{"formula": "Ti3Ta3Al2C4", "sg": "P-3m1", "case": "+1.6% biaxial strain in the (11-20) plane", "xc": "SCAN", "electronic density of states near the Fermi level (within about 0.4 eV) [states/eV per atom]": 0.282}
{"formula": "W₂Ti₂SeSTe₆", "sg": "Pm", "case": "+1.5% (001) biaxial strain", "xc": "optB88-vdW", "electronic density of states near the Fermi level (within about 0.4 eV) [states/eV per atom]": 0.387, "strain energy per atom [meV per atom]": 4.861, "avg. in-plane stress (+ = tension) [GPa]": 1.957}
{"formula": "Sr2Hf2Pb2Bi", "sg": "Cc", "case": "+1.5% shear strain between [001] and [010]", "xc": "rev-vdW-DF2", "electronic density of states near the Fermi level (within about 0.4 eV) [states/eV per atom]": 0.722}
{"formula": "Ta₂VC₃", "sg": "C2/c", "case": "[100]–[010] shear strain: +3.38%", "xc": "GGA-PBE", "electronic density of states near the Fermi level (within about 0.4 eV) [states/eV per atom]": 0.434}
{"formula": "VMo₂NbO₈", "sg": "Pmmm", "xc": "GGA-PBEsol", "remark": "doubtful", "electronic density of states near the Fermi level (within about 0.4 eV) [states/eV per atom]": 0.567}
{"formula": "TaNbN₂", "sg": "P3m1", "xc": "GGA-PBE", "electronic density of states near the Fermi level (within about 0.4 eV) [states/eV per atom]": 0.300}
{"formula": "Fe₂CoPtNi₈", "sg": "Amm2", "case": "-1.2% [001] uniaxial strain", "xc": "GGA-PBEsol", "electronic density of states near the Fermi level (within about 0.4 eV) [states/eV per atom]": 1.069, "spin polarization near the Fermi level [%]": -50.50, "highest spin moment of any atom [μ_B]": 2.772, "strain energy per atom [meV per atom]": 1.437, "uniaxial stress σ (positive in tension) [GPa]": -3.502}
{"formula": "Co₄Pt₂TiNiAl₈", "sg": "Imm2", "case": "+3% (001) biaxial strain", "xc": "r²SCAN", "electronic density of states near the Fermi level (within about 0.4 eV) [states/eV per atom]": 0.481, "strain energy per atom [meV per atom]": 18.09, "avg. in-plane stress (+ = tension) [GPa]": 7.178}
{"formula": "Ag₂V₃S₆Te", "sg": "P6̄2m", "xc": "LDA", "electronic density of states near the Fermi level (within about 0.4 eV) [states/eV per atom]": 0.426}
{"formula": "Co₃S₄", "sg": "Fd3̄m", "case": "+1.5% (110) biaxial strain", "xc": "RPBE", "electronic density of states near the Fermi level (within about 0.4 eV) [states/eV per atom]": 0.689}
{"formula": "HfMo2N3", "sg": "P-6m2", "case": "-1.2% biaxial strain in the (0001) plane", "xc": "r²SCAN", "electronic density of states near the Fermi level (within about 0.4 eV) [states/eV per atom]": 0.382, "strain energy per atom [meV per atom]": 5.745, "avg. in-plane stress (+ = tension) [GPa]": -7.100}
{"formula": "W3VSi8", "sg": "P2/m", "xc": "r²SCAN", "electronic density of states near the Fermi level (within about 0.4 eV) [states/eV per atom]": 0.232}
{"formula": "W₂CrO₉", "sg": "Cmmm", "xc": "GGA-PBE", "electronic density of states near the Fermi level (within about 0.4 eV) [states/eV per atom]": 0.244}
{"formula": "YMn₂Ge₂C", "sg": "P4/mmm", "case": "ferromagnetic (110) planes stacked antiferromagnetically", "xc": "RPBE", "electronic density of states near the Fermi level (within about 0.4 eV) [states/eV per atom]": 0.661, "highest spin moment of any atom [μ_B]": 1.233}
{"formula": "YTiZr₂", "sg": "P3m1", "xc": "LDA", "electronic density of states near the Fermi level (within about 0.4 eV) [states/eV per atom]": 1.349}
{"formula": "WMo₆C₇", "sg": "Cm", "case": "+2% (100) biaxial strain", "xc": "revPBE", "electronic density of states near the Fermi level (within about 0.4 eV) [states/eV per atom]": 0.237}